According to PBEsol, the band of the bend of OH bonded to Si (mixed with the antisymmetric Si-O stretch of OH bonded to Si; the 3rd highest in wavenumber of 3 such; one mode per cell) at the reacting site before the step O-H* + (O)2Hf(C5H5)(NMe2)* → (O)3Hf(C5H5)* + HNMe2 (earlier: HfCp(NMe2)3 binds at O-H and loses NMe2 as HNMe2, then the grafted group loses NMe2 as HNMe2 to another O-H) on a-SiO2 terminated by OH at an areal density of 4.1 nm⁻² (1.5 nm² cell) (remark: not checked against measurements; one small patch, and a learned potential made the glass; rough, from few k-points) has an IR intensity per cell summed over both in-plane directions of 100 km/mol. At the r²SCAN+rVV10 level, the band of the Si-O stretch of OH bonded to Hf and Si (one mode per cell) at the reacting site after the step O-H* + HfCl4 → O-HfCl3* + HCl on dimerized Si(100)-(2×1) slab with one Si–OH and one Si–H bond per dimer (all Si–OH on the same side of the row) (1.2 nm² cell) (remark: not checked against measurements; the product may have lower forms) shows an infrared intensity per cell for polarization perpendicular to the surface of 34 km/mol. According to PBEsol, the band of the scissor of NH2 bonded to Hf (mixed with the scissor of NH2 bonded to Hf and Si; scissor of NH2 bonded to Si; 2 modes per cell) at the reacting site before the step N-HfCl(NH2)2* + NH3 → N-Hf(NH2)3* + HCl (earlier: HfCl4 binds at N-H and loses Cl as HCl, then NH3 replaces the grafted group's Cl with NH2, releasing HCl (twice)) on β-Si3N4(0001) with 6.0 NH2 and 6.0 NH per nm² (1.5 nm² cell) (remark: not checked against measurements; rough, from few k-points) has an IR intensity per cell summed over both in-plane directions of 33 km/mol. At the PBEsol level, the band of the bend of OH bonded to In and Zn (the higher in wavenumber of 2 such; one mode per cell) at the reacting site before the step O-H* + O-SiH2(NEt2)* → (O)2SiH2* + HNEt2 (earlier: SiH2(NEt2)2 binds at O-H and loses NEt2 as HNEt2) on a-InGaZnO4 terminated by OH at an areal density of 6.9 nm⁻² (1.2 nm² cell) (remark: not checked against measurements; one small patch, and a learned potential made the glass; rough, from few k-points) shows an IR intensity per cell summed over both in-plane directions of 130 km/mol. At the r²SCAN+rVV10 level, the band of the O-H stretch of hydrogen-bonded OH bonded to two Hf (the higher in wavenumber of 2 such; one mode per cell) at the reacting site after the step O-HfCl3* + H2O → O-HfCl2(OH)* + HCl (earlier: HfCl4 binds at O-H and loses Cl as HCl) on a-HfO2 terminated by OH at an areal density of 6.7 nm⁻² (1.2 nm² cell) (remark: not checked against measurements; one small patch, and a learned potential made the glass; the product may have lower forms) shows an infrared intensity per cell for polarization perpendicular to the surface of 27 km/mol. At the PBEsol level, the band of the O-H stretch of hydrogen-bonded OH bonded to two Al (one mode per cell) at the reacting site after the step O-SiMe3* + Al2Me6 → O-Al2Me5* + SiMe4 (earlier: SiMe3(NMe2) binds at O-H and loses NMe2 as HNMe2) on hydroxylated α-Al2O3(0001) (15.3 bridging OH/nm²) (1.4 nm² cell) (remark: not checked against measurements; the product may have lower forms; rough, from few k-points) shows an IR intensity per cell summed over both in-plane directions of 140 km/mol.